When KCr3F9 (space group C2/c) is calculated with r²SCAN+U, the density is 3.59 g cm⁻³ and the decomposition energy (negative if stable) is -3 meV atom⁻¹.
When KCaBO3 (space group C2/c) is calculated with r2SCAN, the density is 2.85 g cm⁻³, the decomposition energy (negative if stable) is -12 meV atom⁻¹ and the cohesive energy of the solid is 5.71 eV per atom.
We ran r²SCAN+rVV10 on Li2Si2Se5 (space group P21) and found that its density is 3.68 g cm⁻³, its decomposition energy (negative if stable) is 15 meV atom⁻¹ and its cohesive energy of the solid is 3.75 eV per atom.
When RbHS·H2O (space group Cmc21) is calculated with rev-vdW-DF2, the density is 2.29 g cm⁻³ and the decomposition energy (negative if stable) is 14 meV atom⁻¹.
We ran PBE on Cu2SiSe3 (space group Cc) and found that its density is 5.09 g cm⁻³, its decomposition energy (negative if stable) is 21 meV atom⁻¹ and its cohesive energy of the solid is 3.53 eV per atom. When it is measured, the density is 5.15 g/cm³ (β, monoclinic).
We ran r2SCAN on LuFe3Co2 (space group P6/mmm) and found that its density is 9.10 g cm⁻³, its decomposition energy (negative if stable) is 51 meV atom⁻¹, its cohesive energy of the solid is 4.77 eV per atom and its DOS at the Fermi level is 0.39 per eV per atom.
We ran r2SCAN on BaSr2Ag3P3 (space group P-62m) and found that its density is 5.48 g cm⁻³, its decomposition energy (negative if stable) is 45 meV atom⁻¹ and its cohesive energy of the solid is 3.56 eV per atom.
When RaI2 (radium iodide) (space group Pnma) is calculated with r²SCAN+rVV10, the density is 5.99 g cm⁻³, the decomposition energy (negative if stable) is -336 meV atom⁻¹ and the cohesive energy of the solid is 3.59 eV per atom. When RaI2 (Pnma) is measured, the density is 5.83 g/cm³ (BaI2 type, orthorhombic, X-ray diffraction).
We ran r2SCAN on Heusler Ru2MnGa (space group Fm-3m) and found that its density is 10.25 g cm⁻³, its decomposition energy (negative if stable) is -73 meV atom⁻¹, its cohesive energy of the solid is 5.00 eV per atom and its DOS at the Fermi level is 0.43 per eV per atom.
We ran r²SCAN+rVV10 on Ge(SO4)(TeO3) (space group P3) and found that its density is 4.43 g cm⁻³, its decomposition energy (negative if stable) is 54 meV atom⁻¹ and its cohesive energy of the solid is 4.36 eV per atom.
When P4O8 (phosphorus tetroxide) (space group C2/c) is calculated with r²SCAN+rVV10, the density is 2.65 g cm⁻³, the decomposition energy (negative if stable) is 70 meV atom⁻¹ and the cohesive energy of the solid is 5.01 eV per atom. Measurements on P4O8 (phase not stated) find a density of 2.53 g/cm³.
We ran PBE on MnIr3Si (space group P4/nmm) and found that its density is 15.29 g cm⁻³, its decomposition energy (negative if stable) is 57 meV atom⁻¹, its cohesive energy of the solid is 6.47 eV per atom and its DOS at the Fermi level is 0.61 per eV per atom.